DFT results

PBEsol predicts that hexagonal Ta<sub>2</sub>ZrN<sub>3</sub> (space group P6<sub>3</sub>/mmc, #194) has a formation energy of -1.23 eV/atom.
rVV10 predicts that tetragonal Rh<sub>2</sub>PdZn<sub>3</sub> (space group P4/mmm, #123) (remark: doubtful: it includes the strain energy of another functional's geometry) has a formation energy of -0.41 eV/atom.